Calculated properties

wurtzite AlN (space group P63mc), Sr on Al's site, charge -1, no free-carrier scattering, 1e20 defects/cm³ by r²SCAN + T-matrix and Boltzmann transport (remark: this method missed its lab check on dopants that give free carriers; the defect's scattering is probably a little low) -> 300 K lattice thermal conductivity k_⊥c 115 W/(m K), phonon thermal conductivity parallel to the c-axis at T = 300 K 115 W/(m K)
MgO (magnesium oxide), Mn incorporated on the Mg sublattice (MnMg), q = +2, S = 3/2, without phonon–carrier scattering, n_def = 1×10²⁰ cm⁻³ by PBEsol (partly with r²SCAN force constants) + T-matrix and Boltzmann transport (remark: the same calculation in r2SCAN missed its lab check on dopants that give free carriers; the defect's scattering is probably a little low; leaves out scattering by the defect's spin or reorientation) -> κ_L (300 K, defect IFC perturbation only) 45.9 W/(m K)
4H-silicon carbide (space group P6₃mc), W incorporated on the C sublattice (WC), 4H polytype, C(h) site, neutral, W relaxed off-site into an interstitial-vacancy-like configuration, defect concentration 1×10²⁰ cm⁻³, directionally averaged by r²SCAN + T-matrix and Boltzmann transport (remark: this method missed its lab check) -> LTC at 300 K with the defect modelled solely by its mass difference ΔM 134 W/(m K), κ_L (300 K, defect IFC perturbation only) 210 W/(m K)
GaSb (gallium antimonide), B incorporated on the Sb sublattice (BSb), N_defect = 1e20 cm^-3, charge state -2, free-carrier scattering omitted by HSE06 (partly with r²SCAN force constants) + T-matrix and Boltzmann transport (remark: the same calculation in r2SCAN missed its lab check on dopants that give free carriers) -> LTC at 300 K with the defect modelled solely by its mass difference ΔM 29.5 W/(m K)
ZnO (zinc oxide), La incorporated on the Zn sublattice (LaZn), defect charge +1, conc. 1E20 cm-3, w/o free-carrier scattering, directional avg. by PBEsol (partly with r²SCAN force constants) + T-matrix and Boltzmann transport (remark: the same calculation in r2SCAN missed its lab check on dopants that give free carriers) -> LTC at 300 K with the defect modelled solely by its mass difference ΔM 35.6 W/(m K)
rhombohedral ZnInGaO₄ (indium gallium zinc oxide) (space group R3m), Li incorporated on the Ga sublattice (LiGa), ordered host, defect charge -2, defect density 1E20/cm³, carrier scattering of phonons omitted, direction-averaged by HSE06 (partly with r²SCAN force constants) + T-matrix and Boltzmann transport (remark: the same calculation in r2SCAN missed its lab check on dopants that give free carriers; the real, disordered material conducts heat much less well) -> LTC at 300 K with the defect modelled solely by its mass difference ΔM 24.5 W/(m K)
c-boron nitride, vacancy on the N sublattice, N_defect = 1e20 cm^-3, charge state +1, free-carrier scattering omitted by r²SCAN + T-matrix and Boltzmann transport (remark: this method missed its lab check on dopants that give free carriers; the defect's scattering is probably a little low; a lower structure may have been missed; this charge state may not be the stable one) -> κ_L (300 K, boundary MFP 20 nm) 53.9 W/(m K), κ_L (300 K, boundary MFP 100 nm) 125 W/(m K), κ_L (300 K, boundary MFP 1000 nm) 234 W/(m K)
beta-gallium oxide (space group C2/m), Zr incorporated on the Ga sublattice (ZrGa), octahedrally coordinated Ga site, charge state +1, 1×10²⁰ defects per cm³, excluding scattering by free carriers, lattice constants a > c > b by HSE06 (partly with r²SCAN force constants) + T-matrix and Boltzmann transport (remark: the same calculation in r2SCAN missed its lab check on dopants that give free carriers; the defect's scattering is probably a little low) -> lattice contribution to the thermal conductivity parallel to a at 300 K 11.2 W/(m K), b-axis lattice thermal conductivity κ_lat at 300 K 17.7 W/(m K), κ_ph (⊥ ab, T = 300 K) 14.8 W/(m K)
zinc-blende GeSi, vanadium incorporated on the Si sublattice, ordered configuration, -1 charge state, 2 unpaired spins, carrier scattering excluded by PBEsol (partly with r²SCAN force constants) + T-matrix and Boltzmann transport (remark: the same calculation in r2SCAN missed its lab check on dopants that give free carriers; leaves out scattering by the defect's spin or reorientation; from a small supercell, whose images affect the defect strongly; the real, disordered material conducts heat much less well) -> k_L (300 K, defect conc. 1e17 cm⁻³) 108 W/(m K), lattice thermal conductivity at 300 K for a defect concentration of 1 × 10¹⁸ cm⁻³ 104 W/(m K), κ_L at 300 K with 1 × 10¹⁹ defects/cm³ 82.2 W/(m K), lattice thermal conductivity at 300 K for a defect concentration of 1 × 10²⁰ cm⁻³ 43.5 W/(m K), lattice thermal conductivity at 300 K for a defect concentration of 1 × 10²¹ cm⁻³ 16.9 W/(m K)
cubic boron phosphide, O incorporated on the P sublattice (OP), N_defect = 1e20 cm^-3, charge state +1, free-carrier scattering omitted by HSE06 (partly with r²SCAN force constants) + T-matrix and Boltzmann transport (remark: the same calculation in r2SCAN missed its lab check on dopants that give free carriers) -> LTC at 300 K with the defect modelled solely by its mass difference ΔM 432 W/(m K), κ_L (300 K, defect IFC perturbation only) 216 W/(m K)
zinc-blende aluminum phosphide, vacancy on the P sublattice, N_defect = 1e20 cm^-3, charge state +3, free-carrier scattering omitted by PBEsol (partly with r²SCAN force constants) + T-matrix and Boltzmann transport (remark: the same calculation in r2SCAN missed its lab check on dopants that give free carriers; the defect's scattering is probably a little low; a lower structure may have been missed; this charge state may not be the stable one) -> κ_L (300 K, boundary MFP 20 nm) 7.70 W/(m K), κ_L (300 K, boundary MFP 100 nm) 13.2 W/(m K), κ_L (300 K, boundary MFP 1000 nm) 20.4 W/(m K)
GaN (gallium nitride), As incorporated on the N sublattice (AsN), charge state +1, 1 unpaired electron, free-carrier scattering neglected, defect concentration 1×10²⁰ cm⁻³, directionally averaged by r²SCAN + T-matrix and Boltzmann transport (remark: this method missed its lab check on dopants that give free carriers; the defect's scattering is probably a little low; leaves out scattering by the defect's spin or reorientation; rough, as its electronic state depends on the k-points; sensitive to a small gap between the defect's levels) -> κ_L (300 K, boundary MFP 20 nm) 14.7 W/(m K), κ_L (300 K, boundary MFP 100 nm) 29.1 W/(m K), κ_L (300 K, boundary MFP 1000 nm) 50.4 W/(m K)
AlAs (aluminum arsenide), Zn incorporated on the Al sublattice (ZnAl), N_defect = 1e20 cm^-3, charge state -1, free-carrier scattering omitted by HSE06 (partly with r²SCAN force constants) + T-matrix and Boltzmann transport (remark: the same calculation in r2SCAN missed its lab check on dopants that give free carriers) -> LTC at 300 K with the defect modelled solely by its mass difference ΔM 67.1 W/(m K)
cubic diamond (carbon), substitutional Al impurity (AlC), q = +1, S = 2/2, without phonon–carrier scattering, n_def = 1×10²⁰ cm⁻³ by HSE06 (partly with r²SCAN force constants) + T-matrix and Boltzmann transport (remark: the same calculation in r2SCAN missed its lab check on dopants that give free carriers; leaves out scattering by the defect's spin or reorientation; rough, as its spin state depends on the k-points) -> κ_L (300 K, boundary MFP 20 nm) 61.3 W/(m K), κ_L (300 K, boundary MFP 100 nm) 158 W/(m K), κ_L (300 K, boundary MFP 1000 nm) 316 W/(m K)
Si (silicon), substitutional Sc impurity (ScSi), off-centre Sc configuration, q = +1, n_def = 1 × 10^20 cm^-3, phonon–electron scattering omitted by r²SCAN + T-matrix and Boltzmann transport (remark: this method missed its lab check on dopants that give free carriers; rough, as its electronic state depends on the k-points; rough, as an atom is too loosely held to be harmonic; sensitive to a small gap between the defect's levels) -> κ_L (300 K, boundary MFP 20 nm) 11.7 W/(m K), κ_L (300 K, boundary MFP 100 nm) 20.3 W/(m K), κ_L (300 K, boundary MFP 1000 nm) 28.5 W/(m K)
GaAs (gallium arsenide), Cl incorporated on the As sublattice (ClAs), 1×10²⁰ cm⁻³ neutral defects, Cl displaced from the lattice site after relaxation by r²SCAN + T-matrix and Boltzmann transport (remark: this method missed its lab check; rough, as an atom is too loosely held to be harmonic) -> LTC at 300 K with the defect modelled solely by its mass difference ΔM 39.1 W/(m K), κ_L (300 K, defect IFC perturbation only) 13.2 W/(m K)
m-hafnium oxide, P incorporated on the Hf sublattice (PHf), defect charge -1, P in a relaxed off-site position, scattering by free carriers excluded, 1e20 defects per cm³, mean over crystal directions by r²SCAN + T-matrix and Boltzmann transport (remark: this method missed its lab check on dopants that give free carriers; the host's anharmonic force constants fit less well than usual) -> LTC at 300 K with the defect modelled solely by its mass difference ΔM 12.2 W/(m K)
alpha-alumina, Ga incorporated on the Al sublattice (GaAl), defect charge -2, Ga in a relaxed off-site position, scattering by free carriers excluded, 1e20 defects per cm³, mean over crystal directions by PBEsol (partly with r²SCAN force constants) + T-matrix and Boltzmann transport (remark: the same calculation in r2SCAN missed its lab check on dopants that give free carriers; the defect's scattering is probably a little low; may not be converged in the phonon mesh) -> κ_L (300 K, defect IFC perturbation only) 27.5 W/(m K)
bixbyite indium oxide (space group Ia-3), B incorporated on the In sublattice (BIn), B displaced from the C2 In site (B_i–V_In-like), q = 0 by HSE06 (partly with r²SCAN force constants) + T-matrix and Boltzmann transport (remark: the same calculation in r2SCAN missed its lab check) -> k_L (300 K, defect conc. 1e17 cm⁻³) 12.7 W/(m K), lattice thermal conductivity at 300 K for a defect concentration of 1 × 10¹⁸ cm⁻³ 12.7 W/(m K), κ_L at 300 K with 1 × 10¹⁹ defects/cm³ 12.0 W/(m K), lattice thermal conductivity at 300 K for a defect concentration of 1 × 10²⁰ cm⁻³ 8.72 W/(m K)
beta-silicon nitride, Ti incorporated on the Si sublattice (TiSi), uncharged defects at 1E20/cm3, mean over crystal directions by HSE06 (partly with r²SCAN force constants) + T-matrix and Boltzmann transport (remark: the same calculation in r2SCAN missed its lab check; this method makes the pure crystal's conductivity far too high) -> LTC at 300 K with the defect modelled solely by its mass difference ΔM 168 W/(m K), κ_L (300 K, defect IFC perturbation only) 129 W/(m K)
AlSb (aluminum antimonide), Be incorporated on the Al sublattice (BeAl), N_defect = 1e20 cm^-3, charge state -1, free-carrier scattering omitted by PBEsol (partly with r²SCAN force constants) + T-matrix and Boltzmann transport (remark: the same calculation in r2SCAN missed its lab check on dopants that give free carriers; the defect's scattering is probably a little low) -> κ_L (300 K, boundary MFP 20 nm) 4.40 W/(m K), κ_L (300 K, boundary MFP 100 nm) 10.0 W/(m K), κ_L (300 K, boundary MFP 1000 nm) 20.9 W/(m K)
rutile tin dioxide (space group P4₂/mnm), vanadium incorporated on the Sn sublattice, charge state +1, free-carrier scattering neglected, directionally averaged by r²SCAN + T-matrix and Boltzmann transport (remark: this method missed its lab check on dopants that give free carriers; the defect's scattering is probably a little low; the change in the bonds probably reaches beyond the atoms calculated) -> k_L (300 K, defect conc. 1e17 cm⁻³) 47.1 W/(m K), lattice thermal conductivity at 300 K for a defect concentration of 1 × 10¹⁸ cm⁻³ 47.0 W/(m K), κ_L at 300 K with 1 × 10¹⁹ defects/cm³ 45.4 W/(m K), lattice thermal conductivity at 300 K for a defect concentration of 1 × 10²⁰ cm⁻³ 36.5 W/(m K), lattice thermal conductivity at 300 K for a defect concentration of 1 × 10²¹ cm⁻³ 18.4 W/(m K)
cubic boron monoarsenide (space group No. 216), B-site Cu, charge -2, no free-carrier scattering by HSE06 (partly with r²SCAN force constants) + T-matrix and Boltzmann transport (remark: the same calculation in r2SCAN missed its lab check on dopants that give free carriers) -> k_L (300 K, defect conc. 1e17 cm⁻³) 1580 W/(m K), lattice thermal conductivity at 300 K for a defect concentration of 1 × 10¹⁸ cm⁻³ 1290 W/(m K), κ_L at 300 K with 1 × 10¹⁹ defects/cm³ 552 W/(m K), lattice thermal conductivity at 300 K for a defect concentration of 1 × 10²⁰ cm⁻³ 151 W/(m K), lattice thermal conductivity at 300 K for a defect concentration of 1 × 10²¹ cm⁻³ 53.2 W/(m K)